Calculated properties

When the reaction Ru(cymene)(chd·H)* + H2 → RuH(cymene)* + chd·H2 on β-Si3N4(0001) with 6.0 OH and 6.0 NH per nm², carrying the product of O-H* + Ru(cymene)(chd) → O-Ru(cymene)(chd·H)* (1.50 nm² cell) is calculated with rev-vdW-DF2//r2SCAN+rVV10 (remark: not checked against measurements; a lower path may exist; the saddle may be that of another motion; the slab has a lower form), the ΔE‡ (from the adsorbed state) is 0.69 eV and the saddle-point energy relative to the isolated reactants is 0.60 eV. We ran HSE06-D3(BJ)//r2SCAN+rVV10 on the reaction Ru(chd)(CO)2* + H2 → Ru(chd)(CO)(H2)* + CO on amorphous Al2O3 with 7.2 OH per nm², carrying the product of Ru(chd)(CO)3 → Ru(chd)(CO)2* + CO (1.11 nm² cell) (remark: not checked against measurements; one patch of a glass that a learned potential made; the ligand could probably leave far faster unaided; the slab has a lower form) and found that its ΔE‡ (from the adsorbed state) is 1.85 eV and its saddle-point energy relative to the isolated reactants is 1.73 eV. We ran r2SCAN+rVV10 on the reaction Mo(CO)6 → Mo(CO)5* + CO* at a full inhibitor layer of butylamine (bound by BuNH2 → C4H10N* + ½ H2; 5.6 per nm²) on bare TiN(100) (1.78 nm² cell) (remark: not checked against measurements; from a constrained structure, not a true saddle; its electronic state is in doubt) and found that its ΔE‡ (from the adsorbed state) is 3.88 eV. When the reaction MoOCl4 → MoOCl3* + Cl* (opening one of the surface's Si-O bonds) on a-SiO$_{2}$ surface covered with fluorine at 4.1 atoms/nm² (1.45 nm² cell) is calculated with ωB97M-V//r2SCAN+rVV10 (remark: r2SCAN+rVV10 missed its lab check on barriers; a higher saddle may lie on the way; one patch of a glass that a learned potential made; the slab has a lower form), the ΔE‡ (from the adsorbed state) is 1.33 eV and the saddle-point energy relative to the isolated reactants is 0.56 eV. We ran optB88-vdW//r2SCAN+rVV10 on the reaction MoO2(acac)2 → MoO(acac)2* + O* (MoO2(acac)2 = bis(acetylacetonato)dioxomolybdenum) on bare Pt(111) (1.67 nm² cell) (remark: r2SCAN+rVV10 missed its lab check on barriers; a higher saddle may lie on the way; an unconfirmed saddle; its electronic state is in doubt) and found that its ΔE‡ (from the adsorbed state) is 1.04 eV and its saddle-point energy relative to the isolated reactants is -0.68 eV. We ran rev-vdW-DF2//r2SCAN+rVV10 on the reaction Mn(EtCp)2 → Mn(EtCp)* + EtCp* (Mn(EtCp)2 = bis(ethylcyclopentadienyl)manganese) on bare Cu(111) slab (0.88 nm² cell) (remark: r2SCAN+rVV10 missed its lab check on barriers; crowded by its periodic images; includes a change of spin, on which the methods differ by about 1 eV) and found that its ΔE‡ (from the adsorbed state) is 1.07 eV. When the reaction MeSO3H → O3SMe* + H* (by O-H scission; MeSO3H = methanesulfonic acid) on bare Ru(0001) slab (1.01 nm² cell) is calculated with r2SCAN+rVV10 (remark: this method missed its lab check on barriers; a lower, reacted state exists), the ΔE‡ (from the adsorbed state) is 0.07 eV. When the reaction Cl* + MoO2Cl2 → MoO2Cl3* (bound by one of its O in the place of that Cl) on Cl-terminated monoclinic HfO$_{2}$($\bar{1}$11) (2.3 terminal and 6.9 bridging Cl nm⁻²) (1.31 nm² cell) is calculated with optB88-vdW//r2SCAN+rVV10 (remark: r2SCAN+rVV10 missed its lab check on barriers; includes the strain of a crowded layer), the ΔE‡ (from the adsorbed state) is 0.66 eV and the saddle-point energy relative to the isolated reactants is 0.14 eV. We ran RPBE//r2SCAN+rVV10 on the reaction C4H10O3P* + H2O → BuPO3H2 + OH* at a full inhibitor layer of butylphosphonic acid (bound by BuPO3H2 → PC4H10O3* + ½ H2; 5.4 per nm²) on bare Co(0001) slab (1.47 nm² cell) (remark: r2SCAN+rVV10 missed its lab check on layers' densities and losses; a lower path may exist; a structure isn't fully relaxed) and found that its ΔE‡ (from the adsorbed state) is 0.73 eV and its saddle-point energy relative to the isolated reactants is 1.82 eV. When the reaction Ru(CO)3(tmm·H)* + H2 → RuH(CO)3* + tmm·H2 on amorphous MoO3 with 4.1 OH per nm² (a model of molybdenum's native oxide), carrying the product of O-H* + Ru(tmm)(CO)3 → O-Ru(CO)3(tmm·H)* (1.46 nm² cell) is calculated with r2SCAN+rVV10 (remark: not checked against measurements; one patch of a glass that a learned potential made), the ΔE‡ (from the adsorbed state) is 1.41 eV, the saddle-point energy relative to the isolated reactants is 1.16 eV, the reaction energy with the products still adsorbed, referenced to the separated reactants is -0.47 eV, the net reaction energy with reactants and products at infinite separation is 0.39 eV and the desorption energy of the gaseous by-product is 0.85 eV. When the reaction BuSH → SBu* + H* (by S-H scission; BuSH = butanethiol) on pristine NiAl(110) (0.92 nm² cell) is calculated with RPBE//r2SCAN+rVV10 (remark: r2SCAN+rVV10 missed its lab check on barriers; an unconfirmed saddle), the ΔE‡ (from the adsorbed state) is 0.29 eV and the saddle-point energy relative to the isolated reactants is 0.42 eV. When the reaction Ru(acac)2(CO)2 → Ru(acac)(CO)2* + acac* (opening one of the surface's Si-Si bonds; Ru(acac)2(CO)2 = bis(acetylacetonato)dicarbonylruthenium) on Si(100)-(2×1), with one H on each dimer atom (2.36 nm² cell) is calculated with HSE06-D3(BJ)//r2SCAN+rVV10 (remark: r2SCAN+rVV10 missed its lab check on barriers; a higher saddle may lie on the way; a lower path may exist; the saddle may be that of another motion), the ΔE‡ (from the adsorbed state) is 1.66 eV, the saddle-point energy relative to the isolated reactants is 0.95 eV and the highest energy barrier from a minimum lying on the path itself is 1.74 eV. When the reaction PH2(tBu) → PH(tBu)* + H* (PH2(tBu) = (tert-butyl)phosphine) on H/Ge(100)-(2×1) at one H per dimer atom (1.28 nm² cell) is calculated with optB88-vdW//r2SCAN+rVV10 (remark: r2SCAN+rVV10 missed its lab check on barriers), the ΔE‡ (from the adsorbed state) is 0.93 eV and the saddle-point energy relative to the isolated reactants is 0.49 eV. We ran rev-vdW-DF2//r2SCAN+rVV10 on the reaction Si3H8 → Si2H5* + SiH3* on bare Si0.5Ge0.5(100), with buckled dimers (p(2×2)) (1.22 nm² cell) (remark: r2SCAN+rVV10 missed its lab check on barriers; a lower path may exist; one random arrangement of the alloy) and found that its ΔE‡ (from the adsorbed state) is 0.64 eV and its saddle-point energy relative to the isolated reactants is -0.07 eV. We ran rev-vdW-DF2//r2SCAN+rVV10 on the reaction C7H18NO2Si* → C3H8N* + C4H10O2Si* at a full inhibitor layer of (3-aminopropyl)triethoxysilane (bound by APTES → SiC7H18NO2* + C2H5O*; 1.3 per nm²) on bare W(110) slab (1.48 nm² cell) (remark: r2SCAN+rVV10 missed its lab check on layers' densities and losses) and found that its barrier height is 0.75 eV. When the reaction C4H12NSi* + H2 → C4H13NSi + H* at a full inhibitor layer of bis(dimethylamino)dimethylsilane (bound by SiMe2(NMe2)2 + H* → SiC4H12N* + C2H7N; 2.8 per nm²) on OH-terminated wz-CoO(0001), 5.7 bridge-bonded OH per nm², a model for cobalt's native oxide (1.40 nm² cell) is calculated with HSE06-D3(BJ)//r2SCAN+rVV10 (remark: r2SCAN+rVV10 missed its lab check on layers' densities and losses; a higher saddle may lie on the way), the ΔE‡ (from the adsorbed state) is 2.23 eV and the saddle-point energy relative to the isolated reactants is 2.16 eV. When the reaction O-H* + Hf(MeCp)2Me(OMe) → O-Hf(MeCp)2(OMe)* + CH4 (Hf(MeCp)2Me(OMe) = methoxo(methyl)bis(methylcyclopentadienyl)hafnium) on amorphous Si$_{2}$N$_{2}$O slab bearing NH$_{2}$ (1.7 nm⁻²), OH (3.4 nm⁻²) and NH (3.4 nm⁻²) (1.18 nm² cell) is calculated with r2SCAN+rVV10 (remark: this method missed its lab check on barriers; its edge-sharing tetrahedra may be unusually reactive; one patch of a glass that a learned potential made; the slab has a lower form), the ΔE‡ (from the adsorbed state) is 0.89 eV and the saddle-point energy relative to the isolated reactants is -0.25 eV. We ran optB88-vdW//r2SCAN+rVV10 on the reaction Ru(EtCp)(dmpd) → Ru(EtCp)* + dmpd* (Ru(EtCp)(dmpd) = (2,4-dimethylpentadienyl)(ethylcyclopentadienyl)ruthenium) on clean C54-TiSi$_{2}$(001) surface (1.57 nm² cell) (remark: r2SCAN+rVV10 missed its lab check on barriers; a higher saddle may lie on the way; its electronic state is in doubt; the adsorbed molecule has a nearly broken bond; the saddle may be that of another motion; the slab has a lower form) and found that its ΔE‡ (from the adsorbed state) is 0.51 eV. When the reaction O-H* + MoOCl4 → O-MoOCl3* + HCl on amorphous InGaZnO$_{4}$ film surface with an areal OH density of 6.9/nm² (1.16 nm² cell) is calculated with ωB97M-V//r2SCAN+rVV10 (remark: r2SCAN+rVV10 missed its lab check on barriers; a higher saddle may lie on the way; an unconfirmed saddle; includes a rearrangement of the surface; one patch of a glass that a learned potential made; the adsorbed molecule has a nearly broken bond; the slab has a lower form), the ΔE‡ (from the adsorbed state) is 1.92 eV. When the reaction MoOCl4 → MoOCl3* + Cl* on pristine TiC(100) (1.21 nm² cell) is calculated with RPBE//r2SCAN+rVV10 (remark: r2SCAN+rVV10 missed its lab check on barriers), the ΔE‡ (from the adsorbed state) is 0.58 eV and the saddle-point energy relative to the isolated reactants is -1.05 eV. We ran optB88-vdW//r2SCAN+rVV10 on the reaction C8H17S* → C8H16 + SH* at a full inhibitor layer of 1-octanethiol (bound by OctSH → C8H17S* + ½ H2; 5.9 per nm²) on bare Mo(110) slab (1.54 nm² cell) (remark: r2SCAN+rVV10 missed its lab check on layers' densities and losses; a higher saddle may lie on the way) and found that its barrier height is 1.95 eV. We ran rev-vdW-DF2//r2SCAN+rVV10 on the reaction Ru(EtCp)* + H2 → RuH(EtCp)* + H* (with that H on an atom that held the fragment) on amorphous WO3 with 4.1 OH per nm² (a model of tungsten's native oxide), carrying the product of O-H* + Ru(EtCp)(dmpd) → O-Ru(EtCp)* + Hdmpd (1.46 nm² cell) (remark: not checked against measurements; one patch of a glass that a learned potential made; the adsorbed and transition states count from slightly different forms of the surface; the precursor's own reaction is doubtful; the reference surface relaxed to a lower form) and found that its ΔE‡ (from the adsorbed state) is 1.22 eV. When the reaction MoOCl3* + H2 → MoHCl3(OH)* on disordered RuO2 layer on Ru(0001), with 3.8 OH per nm² (a model of ruthenium's native oxide), carrying the product of O-H* + MoOCl4 → O-MoOCl3* + HCl (1.57 nm² cell) is calculated with rev-vdW-DF2//r2SCAN+rVV10 (remark: not checked against measurements; its electronic state is in doubt; one patch of a glass that a learned potential made), the ΔE‡ (from the adsorbed state) is 1.25 eV, the saddle-point energy relative to the isolated reactants is 1.16 eV and the reaction energy with the products still adsorbed, referenced to the separated reactants is 0.37 eV. We ran optB88-vdW//r2SCAN+rVV10 on the reaction MoO2Br* + H2 → MoHO2* + HBr on AlN(0001) with every outermost Al atom capped by NH$_{2}$ or NH$_{3}$ in a 3:1 ratio, after MoO$_{2}$Br$_{2}$ reacts at N-H* to give N-MoO$_{2}$Br* and HBr (1.00 nm² cell) (remark: not checked against measurements; an unconfirmed saddle; the polar slab has an unscreened field; the precursor's own reaction is doubtful) and found that its ΔE‡ (from the adsorbed state) is 1.56 eV and its saddle-point energy relative to the isolated reactants is 1.45 eV. We ran optB88-vdW//r2SCAN+rVV10 on the reaction HfCp2Cl2 → Hf(C5H5)2Cl* + Cl* (HfCp2Cl2 = dichlorobis(cyclopentadienyl)hafnium) on bare cubic TaN(100), distorted (1.54 nm² cell) (remark: r2SCAN+rVV10 missed its lab check on barriers; a structure isn't fully relaxed; its electronic state is in doubt; the ideal slab's distortion is peculiar to this cell) and found that its ΔE‡ (from the adsorbed state) is 0.32 eV and its saddle-point energy relative to the isolated reactants is -2.11 eV.